Simulation summary

barium strontium oxide BaSr4O5 (space group R-3m) | DD-r2SCANH with spin-orbit coupling | theoretical band gap 5.42 eV
Mg5SeTe4 (space group I-4) | r2SCAN+rVV10 | bulk modulus 41 GPa
N2SiSr (space group P21/c) | r2SCAN | density 4.33 g/cm³ | energy above competing phases -89 meV/atom | cohesive energy 5.39 eV/atom
sodium zirconium nitride Na2ZrN2 (space group P-3m1), neutral nitrogen vacancy defect, N-rich | r2SCAN | formation energy -0.95 eV
manganese palladium germanide MnPd3Ge2 (space group Pnma), (001) facet | learned potential, on a structure that it relaxed and DFT didn't | adsorption energy of H by a learned potential, on a structure that it relaxed and DFT didn't -0.18 eV
Zn2GeSiP4 (space group I-4), Cr on Si's site | the study of a defect (r2SCAN, against HSE06's band edges) | defect's formation energy in mid-gap, under the growth that favours it 1.13 eV | defect's formation energy in mid-gap on its cheapest site, under the growth that favours it 1.13 eV
strontium tungsten oxide Sr3W2O9 (space group C2/c) | HSE06 | theoretical least direct gap 4.32 eV
lithium hafnium arsenide LiHf3As4 (space group Pm-3m) | r2SCAN | net magnetic moment 0.00 μB/atom